Calculated properties

Nb4WCN4 (R3m); r2SCAN+rVV10; formation energy from the elements: -0.85 eV per atom
O6PbSr2Ti (Amm2, No. 38); GGA-PBEsol; formation energy from the elements: -2.41 eV per atom
C2Lu2O7 (C2/m, No. 12); SevenNet-l3i5 (machine-learned potential); formation energy from the elements: -2.22 eV per atom
AlB5Sb6 (Pm, No. 6); rev-vdW-DF2; formation energy from the elements: 0.42 eV per atom
GeMnSb2Se4Te (Cm, No. 8); PET-OMat-S (machine-learned potential); formation energy from the elements: -0.20 eV per atom
La2ScYO6 (P4/mmm); LDA; formation energy from the elements: -3.51 eV per atom
LaMg2Mn (P4/mmm, No. 123); MACE-MPA-0 (machine-learned potential); formation energy from the elements: 0.14 eV per atom
Ag2InO5Sb (P4mm, No. 99); GGA-PBEsol (remark: doubtful: it includes the strain energy of another functional's geometry); formation energy from the elements: -0.53 eV per atom
Al2O6ScY (R32, No. 155); GGA-PBE (remark: doubtful: it includes the strain energy of another functional's geometry); formation energy from the elements: -3.20 eV per atom
HgZnTe2 (P3m1); r2SCAN+D3(BJ) (remark: doubtful: it includes the strain energy of another functional's geometry); formation energy from the elements: -0.33 eV per atom
Co2RhRu (P3m1, No. 156); GGA-PBEsol; formation energy from the elements: 0.09 eV per atom
Hg5SSe4 (R3m, No. 160); AM05 (remark: doubtful: it includes the strain energy of another functional's geometry); formation energy from the elements: -0.20 eV per atom